Simulation summary

According to r²SCAN, Au3Cu (space group I4/mmm) (+2.4% biaxial strain in the (100) plane) has a lowest q = 0 optical phonon frequency ν_opt (minus sign if imaginary) of 69.32 cm-1.
At the PBEsol level, MgCdSe₂ (space group No. 115) (ε_biax = +0.75% in the (100) plane) shows a lowest q = 0 optical phonon frequency ν_opt (minus sign if imaginary) of 39.74 cm-1.
At the PBEsol level, Li₂ClBr (space group No. 115) (at 0.5 GPa) shows a lowest q = 0 optical phonon frequency ν_opt (minus sign if imaginary) of 81.22 cm-1, a direction-averaged optical dielectric constant of 2.727, a directionally averaged long-wavelength refractive index of 1.651 and a birefringence Δn (n_e − n_o) of -0.002.
According to PBEsol, HfSn₃O₈ (space group No. 6) has a lowest q = 0 optical phonon frequency ν_opt (minus sign if imaginary) of 43.80 cm-1, a direction-averaged optical dielectric constant of 4.200 and a directionally averaged long-wavelength refractive index of 2.049.
According to PBEsol, RbGaBr3 (space group C2/m) has a lowest q = 0 optical phonon frequency ν_opt (minus sign if imaginary) of 17.78 cm-1, a direction-averaged optical dielectric constant of 3.123 and a directionally averaged long-wavelength refractive index of 1.767.
At the r²SCAN level, Re₃N (space group No. 187) shows a lowest q = 0 optical phonon frequency ν_opt (minus sign if imaginary) of 126.8 cm-1.
At the r²SCAN level, thortveitite-type scandium pyrogermanate (space group No. 12) shows a lowest q = 0 optical phonon frequency ν_opt (minus sign if imaginary) of 31.77 cm-1.
At the PET-MAD-S 1.6 (machine-learned potential) level, Pb₄CdS₅ (space group No. 166) shows a lowest q = 0 optical phonon frequency ν_opt (minus sign if imaginary) of 31.63 cm-1.